DFT results

Y2InGa3N6 (#157) by PET-OMAD-S (machine-learned potential) -> heat of formation -0.71 eV per atom
TiNbInC (#187), (11-20) surface, film thickness 7.9 Å by GGA-PBEsol -> E_vac − E_F 3.67 eV
Sr6AlInN6 (#174) by B3LYP -> calculated bandgap energy 1.84 eV
Ba2SrCl6 (#189) by PBE+D4 -> heat of formation -2.76 eV per atom
hexagonal close-packed Ni, (10-10) surface, film thickness 12.9 Å by GGA-PBE -> E_vac − E_F 4.91 eV [measured: Ni (fcc, Fm-3m): work function = 5.15 eV]
wurtzite AlP (P63mc), (10-10) surface, 16.7 Å film by PBE+D3(BJ) -> valence band maximum below the vacuum level 5.56 eV
KPt2Se3 (R-3m), Cu substituting for Pt (6-fold site), 1 in 8 by PW91 (remark: doubtful) -> cell spin magnetic moment 0.989 μ_B, highest spin magnetic moment among all atomic sites 0.165 μ_B
Ga4Al2P3Sb3 (#8) by DFT-LDA -> heat of formation -0.27 eV per atom
NaLaTi2O6 (#121), Li(Na) center, 1 out of 4 by PET-OMat-S (machine-learned potential) -> substitution energy E_sub 0.14 eV
CdGeI6 (#149), isolated sheet, thickness 1 layer by PBE+D3(BJ) -> mean NN distance 2.807 Å, vertical distance between the top and bottom atoms 3.313 Å, a 7.132 Å
TiSn2SSe5 (#156), Cl(Se) center (site 5 of 5), 1 out of 20 by PBE+D3(BJ) -> substitution energy E_sub -0.78 eV
Mg2CdZnS2O2 (Pm) by r²SCAN -> calculated bandgap energy 1.86 eV
GaAlO3 (#161), (11-20) surface, film thickness 9.8 Å by GGA-PBE (remark: doubtful: it includes the strain energy of another functional's geometry) -> surface formation energy 1.59 J m-2
In2AlAs2Sb (#156) by GGA-PBEsol -> Hill shear modulus 25.83 GPa, Hill Young's modulus E_H 66.84 GPa, C11 93.51 GPa, C12 37.86 GPa, C13 30.77 GPa, C33 100.8 GPa
orthorhombic NiGe (#62), (100) surface, film thickness 5.4 Å by GGA-PBE -> mean NN distance 2.356 Å, distance between the top and bottom atomic planes of the slab 4.830 Å, minimum interatomic distance 2.322 Å
FeAsCl (#31) by GGA-PBEsol -> a 3.397 Å, unit cell dimension b 5.721 Å, lattice parameter c 4.855 Å, mass density 5.851 g/cm3, mean NN distance 2.252 Å, minimum interatomic distance 2.242 Å